Computed values

At the r²SCAN level, a pair of substitutional In and Ni atoms on the Ag sublattice of cubic Ag (space group Fm-3m) (108-site supercell, pair separation 2.76 Å, lattice-site separation 2.90 Å, 4 common host neighbors) shows a shortest Ni-Ag distance of 2.85 Å and a displacement of Ni off the lattice site of 0.03 Å.